Calculated properties

formula	symmetry	functional	result
La2MoO5	P4/m	r2SCAN+U	electron m* (∥ c) 17 m₀
Fe3(PO4)2·8H2O	C2/m	r2SCAN+U+rVV10	splitting between the top valence band and the next same-spin band 0.46 eV; energy separation between the spin-up and spin-down valence-band maxima 0.00 eV
ZrRuRhAl	F-43m	r2SCAN	shortest Ru–Al distance 2.71 Å; shortest Zr–Rh distance 2.71 Å; shortest Zr–Ru distance 2.71 Å
ZrRhPdCu	F-43m	r2SCAN	free-carrier plasma frequency 4.10 eV; √⟨v_F²⟩ 4.68 ×10⁵ m/s; ρ·λ 15.1 ×10⁻¹⁶ Ω m²
C3H2Cl3N3	P2_1/c	r2SCAN+rVV10	electron density-of-states effective mass 6.5 m₀; effective density of states in the conduction band at 300 K 4.1e+20 cm⁻³; ΔE to next CB 0.00 eV; mh 10 m₀; mdh* 11 m₀; 300 K effective density of valence-band states NV 9e+20 cm⁻³
YScGa	Pnma	r2SCAN	principal EFG component Vzz at the Ga site -1.86 ×10²¹ V/m²; asymmetry parameter η of the Ga EFG tensor 0.24; magnitude of CQ(Ga) 7.69 MHz; highest nuclear quadrupole resonance frequency of gallium 3.88 MHz
cryolite-type sodium hexafluorochromate(III)	-	r2SCAN+U	elastic modulus c44 29.0 GPa; elastic modulus c55 22.3 GPa; elastic modulus c66 33.0 GPa; elastic modulus c15 -1.5 GPa; elastic modulus c25 -4.2 GPa; elastic modulus c35 8.1 GPa
Y2Fe15Al2	R-3m	r2SCAN	Y atomic magnetic moment μ(Y) -0.38 Bohr magnetons; Al atomic magnetic moment μ(Al) -0.14 Bohr magnetons
C17H14BFN2O2	P2_1	r2SCAN+rVV10	electron density-of-states effective mass 13 m₀; effective density of states in the conduction band at 300 K 1.1e+21 cm⁻³; ΔE to next CB 0.00 eV; mh 4.9 m₀; mdh* 5.9 m₀; 300 K effective density of valence-band states NV 3.6e+20 cm⁻³
ordered Na0.5Li0.5CeS2	Imma	r2SCAN	electron density-of-states effective mass 0.77 m₀; effective density of states in the conduction band at 300 K 1.7e+19 cm⁻³; spacing of the two lowest conduction bands in the spin channel of the CBM 0.00 eV; energy of the opposite-spin conduction band minimum above the CBM 0.21 eV; mdh* 17 m₀; 300 K effective density of valence-band states NV 1.7e+21 cm⁻³
Sr2ZnMoO6	P2_1/c	r2SCAN	energy offset between the first and second valence bands 0.00 eV
Gd3Co11B4	P6/mmm	r2SCAN	per-atom electron population of the occupied Gd(5d) states 2.4; EF-referenced center of mass of the occupied Gd 5d partial DOS -2.91 eV; per-atom electron population of the occupied Gd(4f) states 7.0; EF-referenced center of mass of the occupied Gd 4f partial DOS -4.66 eV; per-atom electron population of the occupied Co(3d) states 7.8; EF-referenced center of mass of the occupied Co 3d partial DOS -2.47 eV
BaGdCuTe3	Cmcm	r2SCAN+rVV10	elastic modulus c44 7.2 GPa; elastic modulus c55 24.3 GPa; elastic modulus c66 35.2 GPa
CsClF4	I4/mcm	r2SCAN	principal EFG component Vzz at the Cs site 0.83 ×10²¹ V/m²; asymmetry parameter η of the Cs EFG tensor 0.00; magnitude of CQ(Cs) 0.069 MHz; highest nuclear quadrupole resonance frequency of cesium 0.015 MHz; principal EFG component Vzz at the Cl site -75.6 ×10²¹ V/m²; asymmetry parameter η of the Cl EFG tensor 0.00
Hg4TeS3	Pmn21	r2SCAN+rVV10	DOS at EF 0.004 per eV per atom
Dy3Os	Pnma	r2SCAN	ε1 at 633 nm 3.5; imaginary part of the dielectric constant at a wavelength of 633 nm 21